Simulation summary

At the r2SCAN on HSE06 geometries level, the Sc_Hf–Li_i pair in monoclinic hafnium oxide (charge +1, spin 1/2, about C1 symmetry, nucleus: O with 1 Li at 2.14 Å, 1 Sc at 2.19 Å and 2 Hf at 2.21 to 2.27 Å, with the most spin) (remark: in a test radical the isotropic part was over 25% off the all-electron value) shows an isotropic part of the ¹⁷O hyperfine tensor of -79.6 MHz and an axial component of the ¹⁷O hyperfine tensor, (A∥ − A_iso)/2 of -100 MHz.
According to DD-PBE0 on HSE06 geometries, the Si_Al–Zr_Al pair in sapphire (alumina) (charge +1, spin 1/2, about C1 symmetry, nucleus: O with 3 Al at 1.84 to 1.93 Å and 1 Zr at 2.09 Å, 2.09 Å from the atom with the most spin) (remark: this charge is never the stable one) has an isotropic part of the ¹⁷O hyperfine tensor of -1.66 MHz, an axial component of the ¹⁷O hyperfine tensor, (A∥ − A_iso)/2 of -4.71 MHz, a ¹⁷O quadrupole coupling constant of -2.66 MHz and an integrated spin magnetization in the atom's Voronoi volume of 0.055 electrons.
According to PBEsol on HSE06 geometries, S on O's site in monoclinic ZrO2 (space group P21/c) (charge +3, spin 1/2, on the O site with 3 Zr at a mean 2.09 Å, about C1 symmetry, nucleus: O with 3 Zr at 2.06 to 2.17 Å, 2.54 Å from the atom with the most spin) (remark: this charge is never the stable one) has an isotropic part of the ¹⁷O hyperfine tensor of -11.0 MHz, an axial component of the ¹⁷O hyperfine tensor, (A∥ − A_iso)/2 of -14.5 MHz, a ¹⁷O quadrupole coupling constant of -1.29 MHz and an integrated spin magnetization in the atom's Voronoi volume of 0.094 electrons.